Computed values

crystal; case; method; remark; result
non-crystalline Ga₂O₃; Ga atom (bonded to 6 O at 1.90 to 2.18 Å), no defects, quench #8; r2SCAN with semicore states; "such values missed their lab check; a learned potential made the glass"; quadrupole coupling C_Q of ⁷¹Ga 18.8 MHz
amorphous 3:1:1 indium-gallium-zinc oxide; "Ga atom (neighbours O at 1.82, 1.83 and 1.84 Å; H at 1.59 Å; nearest metal In at 2.84 Å; 1.59 Å from the defect) at an O vacancy holding one H (charge +1; as H on metal; the missing O was bonded to 2 In, 1 Ga and 1 Zn; nearest metals Ga at 1.8 Å, Zn at 2.3 Å, In at 2.6 Å, In at 2.9 Å and In at 3.1 Å)"; DFT (r2SCAN); "such values missed their lab check; a learned potential made the glass"; "quadrupole coupling C_Q of ⁷¹Ga 16.5 MHz; field-gradient asymmetry η 0.35"
amorphous 1:3:6 indium-gallium-zinc oxide; "Ga atom (bonded to 4 O and 1 H; to 4 O without the defect; 1.96 Å from the defect) at interstitial H (charge -1; as H on metal; nearest metals Ga at 1.6 Å, Ga at 2.0 Å, Ga at 2.9 Å, In at 3.0 Å and Zn at 3.3 Å)"; HSE06 on r2SCAN geometries; "such values missed their lab check; a learned potential made the glass; usually not the lowest form at this charge"; quadrupole coupling C_Q of ⁷¹Ga -16.2 MHz
amorphous GaZnO_x (Ga/Zn = 5/1); "Ga atom (bonded to 5 O; 2.58 Å from the defect) at interstitial H (charge -1; as a hydroxyl; nearest metals Ga at 2.4 Å, Zn at 2.5 Å, Zn at 2.5 Å, Ga at 2.6 Å and Ga at 2.7 Å)"; LAK on r2SCAN geometries; "such values missed their lab check; a learned potential made the glass; metals trap two of the electrons; includes a lasting rearrangement of the glass"; quadrupole coupling C_Q of ⁷¹Ga -11.3 MHz